Computed values

| compound | symmetry | functional | atomic volume [Å³/atom] |
|---|---|---|---|
| Au3Sn | Pmmn | PET-OMAD-S (machine-learned potential) | 18.4 |